Simulation summary

CaBiS2Br in C2/m, #12 / MACE-MPA-0 (machine-learned potential) / volume 28 Å³ per atom
Sn3Si2 in Imm2, +1% uniaxial strain along [010], other dimensions held / HSE06 / energy relative to the unstrained cell 1.007 meV/atom / uniaxial stress, positive in tension 1.133 GPa
half-Heusler HfPtGe / HSE06 / elastic constant C44 90.73 GPa / Poisson's ratio (Hill average) 0.309 / longitudinal speed of sound in a polycrystal 4.519 km/s / transverse speed of sound in a polycrystal 2.376 km/s / elastic Debye temperature 295.3 K
Na4Ba3SrAs4 in P-43m, #215 / r2SCAN / hole mass (harmonic mean over directions) 1.177 m_e / highest zone-centre vibration of the computed cell 170.2 cm⁻¹ / energy of mixing from NaSrAs and NaBaAs in the F-43m structure 4.345 meV/atom
Pd3Pt3Cu2 in Immm, #71 / HSE06 / energy of formation -0.1 eV per atom
Cs2Na2SeTe in P4mm, #99 / LDA / energy of formation -1.1 eV per atom
SiGe in Pmm2 / PBEsol / calculated smallest direct gap 0.542 eV
CuAl4 in R-3m, #166 / rev-vdW-DF2 / volume 15 Å³ per atom
Ca2Pt3Zn in R-3m, #166 / HSE06 / calculated band gap 0.0 eV
HfW2SiC4 in P3m1, #156 / WC / volume 13 Å³ per atom
KNbO3 in Amm2 / PBEsol / mean electronic relative permittivity 5.549 / long-wavelength refractive index (mean over directions) 2.356 [expt.: electronic permittivity 4.69, refractive index 2.33 (at 633 nm)]
SnGe2SiS8 in P-4, #81 / PBEsol / shear modulus (Hill average) 13.23 GPa / Young's modulus (Hill average) 32.58 GPa / elastic constant C11 38.09 GPa / elastic constant C12 -0.73 GPa / elastic constant C13 21.58 GPa
HgSiF6 in R-3, #148 / DD-r2SCANH / calculated band gap 8.4 eV
InPCl6 in P312, #149 / vdW-DF-cx / lowest optical phonon at the zone centre (negative if imaginary) 43.20 cm⁻¹
MgCd2Hg2Te5 in R3m, #160, +2% biaxial strain in the (0001) plane / HSE06 / calculated band gap 0.7 eV
Pb2MgS3 in P-3m1 / LDA / volume 22 Å³ per atom
Sc2Te3 in P21/m, #11 / SevenNet-0 (machine-learned potential) / energy of formation -1.3 eV per atom
TaW4Nb in Cmm2, #35 / MACE-MPA-0 (machine-learned potential) / bulk modulus 293 GPa
SnSiSe4 in I-4 / r2SCAN (remark: doubtful) / lattice thermal conductivity along the c axis at 300 K 3.735 W/(m K)
Mo3Zn in Pm-3n, #223 / r2SCAN / resistivity at 300 K 79 μΩ cm
MgCdMn4Te6 in P3m1, #156, on the lattice of MgCdZn4Te6 / MS2 / net moment 1.7 μB per atom
BaAgI2Br in C2, #5 / r2SCAN / volume 39 Å³ per atom
Ni2GeSi in Pmc21 / MACE-MPA-0 (machine-learned potential) / lowest optical phonon at the zone centre (negative if imaginary) 121.3 cm⁻¹
CuHf3N4 in Pm-3m, #221 / BEEF-vdW / energy of formation -1.2 eV per atom
OsHBr6 in C2/m, at 2 GPa / r2SCAN+D3(BJ) / calculated band gap 0.5 eV
Zr2TiCu in P4/mmm / LDA (remark: without LO-TO splitting) / top optical phonon 245 cm⁻¹
PbCdSn2Sb4 in I-4, #82, +1.6% biaxial strain in the (001) plane / HSE06 / density of states within about 0.2 eV of the Fermi level 0.164 states/eV per atom / energy relative to the unstrained cell 2.050 meV/atom / mean in-plane stress, positive in tension 0.536 GPa
Al3BSb4 in Amm2, #38 / TASK / calculated smallest direct gap 0.274 eV
TaNbCrRu in P4mm, #99 / HSE06 / density of states within about 0.2 eV of the Fermi level 0.241 states/eV per atom / mean Fermi velocity 5.270 10⁵ m/s
TaTi3C2Si2 in Pmm2 / SevenNet-l3i5 (machine-learned potential) (remark: without LO-TO splitting) / top optical phonon 656 cm⁻¹
CaAgSn3 in I4mm, #107 / HSE06 / energy of formation -0.2 eV per atom
BaMgZrSe4 in P4/nbm, #125, +0.8% biaxial strain in the (001) plane / PBEsol (remark: without LO-TO splitting) / top optical phonon 333 cm⁻¹